First-principles data

InSbTe4 in Cmmm, No. 65 by MACE-MPA-0 (machine-learned potential) -> volume 36.7 Å³/atom
GeBi3SbS7 in P3m1, No. 156 by rVV10 -> density 5.675 g/cm³, mean distance to the nearest neighbour 2.780 Å, lattice constant a 4.032 Å, lattice constant c 21.74 Å, mean distance from the S site to its first shell of neighbours 2.859 Å
Ruddlesden-Popper strontium orthostannate in I4/mmm, No. 139, +2.4% (100) biaxial strain by SevenNet-0 (machine-learned potential) -> volume 15.9 Å³/atom
Sn2Ge3SiN8 in C2/m, -0.8% uniaxial strain along [100] by DFT-PBEsol -> energy relative to the unstrained cell 0.870 meV/atom, uniaxial stress, positive in tension -3.078 GPa
GaAl2P2N in P3m1 by DFT-PBE -> shear modulus (Hill average) 51.06 GPa, Young's modulus (Hill average) 129.9 GPa, elastic constant C11 158.4 GPa, elastic constant C12 65.51 GPa, elastic constant C13 46.59 GPa, elastic constant C33 223.3 GPa
NbWS3Te in P3m1 by PBE+D3(BJ) -> volume 19.2 Å³/atom
ordered ScIn0.5Ga0.5O3 in P-3m1, No. 164 by DFT-PBE -> elastic Debye temperature 418.5 K
MgCd2Zn3O6 in P3m1, No. 156, +1% (0001) biaxial strain by PBE+D3(BJ) -> calculated smallest direct gap 0.279 eV
ScAgTi2O6 in I-42m, No. 121 by MS2 (remark: doubtful: it includes the strain energy of another functional's geometry) -> energy of formation -2.74 eV/atom
NbPbSi2Ge4 in Pm by DFT-PBE -> energy of formation 0.20 eV/atom
α-gallium(III) oxide in R-3c, No. 167, +1.2% [11-20] uniaxial strain by DFT-PBEsol -> lattice constant a 5.003 Å, lattice constant c 13.42 Å, density 6.368 g/cm³, mean distance to the nearest neighbour 1.931 Å, shortest distance from O to its first shell of neighbours 1.930 Å, longest distance from O to its first shell of neighbours 2.093 Å; vs lab value: unstrained Ga2O3 (α (corundum type), R-3c): a = 4.979, c = 13.429 Å (297 K, X-ray diffraction); unstrained Ga2O3 (α, R-3c): density = 6.44 g/cm³ (X-ray density)
Ru6GeAs in R-3m, No. 166 by revPBE -> density of states within about 0.2 eV of the Fermi level 1.164 states/eV per atom
PbCdSSe in P3m1, No. 156 by mBJ -> hole mass (harmonic mean over directions) 0.791 m_e
Sn2P in I41/amd, No. 141, +1.5% (001) biaxial strain by PET-MAD-S 1.6 (machine-learned potential) -> energy relative to the unstrained cell 3.096 meV/atom, mean in-plane stress, positive in tension 1.389 GPa
Mo2Rh in Fm-3m, No. 225, at 3 GPa by DFT (LDA) -> volume 16.8 Å³/atom
Pb2SeTe in R-3m, +1% biaxial strain in the (0001) plane by PET-MAD-S 1.6 (machine-learned potential) -> volume 32.6 Å³/atom